First-principles data

compound	space group	theory	result
YMn4B4	#13	r2SCAN	ωp 1.36 eV; vF,rms 1.59 ×10⁵ m/s; ρλ 46.5 ×10⁻¹⁶ Ω m²; smallest intraband plasma frequency 1.16 eV; ωp,max 1.59 eV; ρλ product along the best axis 34.7 ×10⁻¹⁶ Ω m²
Au5In2	C2/m	r2SCAN	nearest-neighbour spacing d(Au–Au) 2.81 Å; shortest Au–In distance 2.83 Å
Na2Ca3Br8	#12	HSE06	calculated Eg 5.78 eV
Zr4Ga2S	C2/m	r2SCAN	second-order elastic constant C11 142 GPa; second-order elastic constant C12 120 GPa; second-order elastic constant C13 75.6 GPa; second-order elastic constant C22 178 GPa; second-order elastic constant C23 89.5 GPa; second-order elastic constant C33 245 GPa
Li10PbSi2O10	#12	r2SCAN	electron effective mass for density of states calculations 1.9 m_0; conduction band effective density of states Nc at 300 K 6.7e+19 per cm³; energy of the next conduction band above the lowest one 0.80 eV; hole effective mass mh* 5.7 m_0; effective hole mass for density of states calculations 6.7 m_0; valence band effective density of states Nv at 300 K 4.3e+20 per cm³
Na2Ca3I8	#12	r²SCAN+rVV10	effective electron mass along c* 0.75 m_0; electron mass parallel to the b-axis 0.96 m_0; me* along a 5.5 m_0
NiPt2	#63	r2SCAN	abs(m_spin) on Ni (SOC) 0.97 μB; spin contribution to the total magnetic moment with SOC 1.41 μB per formula unit
LaPtCl	#166	r²SCAN+rVV10 shifted to the HSE06 gap	long-wavelength refractive index 3.45; ion-clamped dielectric constant 11.9; 589 nm refractive index 3.94; long-wavelength Δn 0.957; 589 nm birefringence 1.081; photon energy at which the direct absorption coefficient reaches 1 μm⁻¹ 1.78 eV